Task: estimate the r2SCAN+rVV10 result for the reaction RuCpEt(CO)2 → Ru(C5H5)Et(CO)* + CO (RuCpEt(CO)2 = dicarbonyl(cyclopentadienyl)(ethyl)ruthenium) at a full inhibitor layer of acetylacetone (enol) (bound by Hacac + NH2* → C5H7O2* + NH3; 3.4 per nm²), less one molecule per cell, on amorphous Si3N4 with 4.3 NH2 and 4.3 NH per nm² (1.16 nm² cell) (remark: not checked against measurements; its edge-sharing tetrahedra may be unusually reactive; one patch of a glass that a learned potential made; the slab has a lower form).
Answer: final-state energy with products adsorbed, relative to reactants at infinite separation 2.17 eV and overall energy change of reaction from isolated reactants to isolated products 2.24 eV

Q: What does ωB97M-V//ωB97X-D3(BJ) give for gaseous Si(NMe2)2(NEtMe) (name: bis(dimethylamido)(ethylmethylamido)silicon) (remark: not checked against measurements)?
A: The vertical ionization potential is 6.09 eV, the first adiabatic ionization energy is 4.74 eV, the vertical electron affinity is 0.14 eV, the EA (adiabatic) is 1.16 eV and the anion vertical electron detachment energy (VEDE) is 1.88 eV.

Task: estimate the DFT-r2SCAN result for the (40$\bar{4}$5) TB in WC-type TaN (remark: a lower structure may exist).
Answer: largest interstitial void radius, measured to the nearest nucleus 2.15 angstrom

Task: estimate the r2SCAN-D4/SMD//B3LYP-D4 with 12 explicit outer waters result for the aqueous half-reaction [MoOF3(OH)(H2O)]⁻ + e⁻ ⇌ [MoF3(OH)3]²⁻ (remark: the method's mean absolute error on like measurements is 0.30 V; a species may have a lower form).
Answer: standard electrode potential relative to the standard hydrogen electrode (SHE) -0.79 V